Within LAK ΔSCF on r²SCAN geometries, an O atom (of a hydroxyl; neighbours In at 2.13 Å (which has 6 O), In at 2.13 Å (5 O); H at 0.972 Å; 0.97 Å from the defect) at interstitial H (charge +1; as a hydroxyl; nearest metals In at 2.6 Å, In at 2.7 Å, Zn at 2.8 Å, Zn at 3.0 Å and In at 3.1 Å) in reduced-density amorphous InGaZnO4 (ρ = 5.53 g cm⁻³) (remark: a learned potential made the glass; without the cell's charged background, about 0.2 eV higher per unit of positive charge) is found to have an oxygen 1s core-level binding energy minus its mean value in the film without defects of 2.09 eV.